Calculated properties

Formula	Space group	Case	Functional	Remark	Result
ZrTa2TiSi4	Pmm2, No. 25	[010] axis strained uniaxially by -1.5%	GGA-PBE	-	electronic density of states near the Fermi level (within about 0.2 eV) 0.522 states/eV per atom; strain energy 1.433 meV/atom; uniaxial normal stress (compression negative) -1.967 GPa
Ga5AlP6	P3m1, No. 156	-	GGA-PBE	without LO-TO splitting	highest-frequency Γ mode without LO–TO splitting 441 1/cm